beta-gallium oxide in C2/m, carbon atom occupying an oxygen lattice site adjacent to a fluorine atom occupying an oxygen lattice site (CO–FO), charge 0, spin 1/2, on the O site with 3 Ga at a mean 1.91 Å and the O site with 3 Ga at a mean 1.87 Å, about C1 symmetry, nucleus: Ga with 3 O at 1.87 to 1.91 Å and 1 C at 1.89 Å, 1.89 Å from the atom with the most spin by r2SCAN on HSE06 geometries (remark: this charge is never the stable one; the isotropic part lacks core polarization; in a test radical the isotropic part was over 25% off the all-electron value) → isotropic hf interaction constant a of ⁶⁹Ga -192 MHz, ⁶⁹Ga anisotropic hyperfine parameter b (A∥ = a + 2b) 6.78 MHz
monoclinic IGZO in P2/m, aluminum atom occupying a gallium lattice site adjacent to a missing gallium atom (AlGa–VGa), Ga and Zn ordered in rows, charge -2, spin 1/2, about Cs symmetry, nucleus: Ga with 4 O at 1.80 to 1.94 Å, 4.09 Å from the atom with the most spin, mean of 2 alike by DD-PBE0 on HSE06 geometries (remark: the isotropic part lacks core polarization) → isotropic hf interaction constant a of ⁶⁹Ga -2.55 MHz, ⁶⁹Ga anisotropic hyperfine parameter b (A∥ = a + 2b) 0.20 MHz
wurtzite GaN in P63mc, Ge on N's site, charge 0, spin 1/2, about C1 symmetry, nucleus: Ga with 3 N at 1.93 to 1.96 Å and 1 Ge at 2.26 Å, 2.26 Å from the atom with the most spin by r2SCAN on HSE06 geometries (remark: the isotropic part lacks core polarization; in a test radical the isotropic part was over 25% off the all-electron value) → isotropic hf interaction constant a of ⁶⁹Ga 20.3 MHz, ⁶⁹Ga anisotropic hyperfine parameter b (A∥ = a + 2b) 15.1 MHz
zinc-blende gallium arsenide, missing gallium atom (VGa), charge -1, spin 1, about C3v symmetry, nucleus: Ga with 4 As at 2.43 to 2.48 Å, 4.58 Å from the atom with the most spin, mean of 3 alike by DD-PBE0 on HSE06 geometries (remark: probably depends on the cell's size; the isotropic part lacks core polarization) → isotropic hf interaction constant a of ⁶⁹Ga 4.24 MHz, ⁶⁹Ga anisotropic hyperfine parameter b (A∥ = a + 2b) 1.36 MHz
3C-gallium phosphide, gallium self-interstitial (Ga(i)), charge +2, spin 1/2, about Td symmetry, nucleus: Ga with 4 P at 2.41 Å and 6 Ga at 2.87 Å, part of the defect and with the most spin by r2SCAN on HSE06 geometries (remark: the isotropic part lacks core polarization; in a test radical the isotropic part was over 25% off the all-electron value) → isotropic hf interaction constant a of ⁶⁹Ga 4144 MHz, ⁶⁹Ga anisotropic hyperfine parameter b (A∥ = a + 2b) 0.00 MHz